Simulation summary

crystal  symmetry  case  theory  remark  result
monoclinic In2PSb(100) slab  C2, no. 5  17.5 Å slab  LDA  doubtful: it includes the strain energy of another functional's geometry  E_surf 0.64 J/m^2
MgGa  P-6m2  In substituting for Ga, 1 in 18  HSE  doubtful  electronic density of states near the Fermi level (within about 0.4 eV) 0.305 states/eV per atom
monoclinic Ba2Ir2S3O  Pm, no. 6  -  HSE  -  computed Eg 0.00 eV
orthorhombic MgRuIn2  Cmcm, no. 63  -  GGA-PBEsol  -  electronic density of states near the Fermi level (within about 0.2 eV) 0.326 states/eV per atom; GH 39.42 GPa; VRH Young's modulus 102.9 GPa; Poisson's ratio (Voigt–Reuss–Hill average) 0.305; longitudinal sound velocity vl (polycrystalline) 4.286 km/s; polycrystalline transverse sound velocity 2.269 km/s
rhombohedral Ba2Rh2Zn(11-20) slab  R-3m, no. 166  8.9 Å slab  MACE-MPA-0 (machine-learned potential)  -  E_surf 0.52 J/m^2
tetragonal Hf2Zr6AsP7  P4/mmm, no. 123  dopants on mutually distant sites  HSE  doubtful: it includes the strain energy of another functional's geometry  pair binding energy (negative = bound) 0.073 eV
trigonal WMo2SnS8  P3m1, no. 156  neutral sulfur-on-molybdenum antisite (S_Mo) (site 1 of 2), 36-atom supercell  rVV10  -  average outward displacement of the defect's nearest neighbors 0.091 Å; largest host-atom relaxation distance 0.140 Å
cubic NiAg7  Fm-3m, no. 225  copper substitutional on silver (Cu_Ag) (next to 12 Ag), substituted fraction x = 1/28  HSE  doubtful: it includes the strain energy of another functional's geometry  substitution energy 0.16 eV